Calculated properties

Compound  System  Functional  Remark  Result
the reaction CCHCHCHC* → CHCHC* + CHC* on Rh(211) precovered with 5.6 O per nm²  1.07 nm² cell  harmonic transition-state theory on rev-vdW-DF2  this method missed its lab check on clean surfaces' barriers; the layer rearranges into a higher form than its reference, and a lower one may exist; the search may have missed a lower arrangement of the layer  log₁₀ of the forward rate constant kf (s⁻¹) at 200 °C -3.5; log₁₀ of the forward rate constant kf (s⁻¹) at 300 °C -0.5; log₁₀ of the forward rate constant kf (s⁻¹) at 400 °C 1.6; log10 of the reverse rate constant in s⁻¹ at 300 °C, per site at unit coverages 4.9
the reaction H2O* → OH* + H* on Ru(10-15) precovered with 1.8 (EtCp) per nm²  1.69 nm² cell  harmonic transition-state theory on r2SCAN+rVV10//rev-vdW-DF2  the same calculation in rev-vdW-DF2 missed its lab check on clean surfaces' barriers  log₁₀ of the forward rate constant kf (s⁻¹) at 200 °C 7.4; log₁₀ of the forward rate constant kf (s⁻¹) at 300 °C 8.3; log₁₀ of the forward rate constant kf (s⁻¹) at 400 °C 9.0; log10 of the reverse rate constant in s⁻¹ at 300 °C, per site at unit coverages -0.8
surface reaction CH₃CH₂OH_ads → CH₂CH₂OH_ads + H_ads on Ir(111) with 7.8 × 10¹⁴ cm⁻² of preadsorbed Cl  1.03 nm² cell  harmonic transition-state theory on RPBE//rev-vdW-DF2  the layer rearranges into a higher form than its reference, and a lower one may exist; the barrier may be too high, as the path starts above the reactants' lowest state; the search may have missed a lower arrangement of the layer; the reactant is unbound in this method, so this means little  log₁₀ of the forward rate constant kf (s⁻¹) at 200 °C -7.5; log₁₀ of the forward rate constant kf (s⁻¹) at 300 °C -4.2; log₁₀ of the forward rate constant kf (s⁻¹) at 400 °C -1.9